When CdLi2SiO4 (C2/m) is calculated with HSE06@PBE, the computed band-gap energy is 3.95 eV.

When AlGaS3 (R-3) is calculated with HSE06@PBE, the computed band-gap energy is 2.31 eV.

When zircon-type HfSiO4 ([100] axis strained uniaxially by +1.2%) is calculated with optB88-vdW, the computed band-gap energy is 5.10 eV. When unstrained HfSiO4 (amorphous) is measured, the band gap is 6.0 eV.

When ScInO3 (C2/m) is calculated with HSE, the computed band-gap energy is 4.59 eV.

When anatase-type SnO2 (I41/amd) (-1.5% (100) biaxial strain) is calculated with HSE06@PBE, the computed band-gap energy is 3.45 eV. Experimentally, unstrained SnO2 (tetragonal, P42/mnm) has a band gap of 3.6 eV.

We ran PBE+D3(BJ) on Ga5In3TeSe7 (Cm) (+2.4% (100) biaxial strain) (remark: doubtful: the gap is so narrow that the bands may be crossed or inverted) and found that its computed band-gap energy is 0.07 eV.

When Cd2Mg2Se3Te (Cm) is calculated with HSE06@PBE, the computed band-gap energy is 1.74 eV.

When B3 AlP is calculated with HSEsol, the computed band-gap energy is 2.20 eV. Experimentally, it has a band gap of 2.45 eV (300 K, indirect).

We ran HSE on Ce2SnPbO6 (R3) and found that its computed band-gap energy is 2.53 eV.

When Ni4SiGe3 (Pm) (+3% biaxial (001) strain at constant perpendicular cell length) is calculated with r²SCAN, the computed band-gap energy is 0.00 eV.

We ran WC on C15 ScAl2 (Fd-3m) (+1.5% biaxial strain in the (001) plane) and found that its computed band-gap energy is 0.00 eV. Measurements on unstrained ScAl2 (C15 (Cu2Mg type), Fd-3m) find a band gap of 0 eV (a metal, no gap).

We ran PBE+D3(BJ) on Al2TeSe (R3m) and found that its computed band-gap energy is 0.83 eV.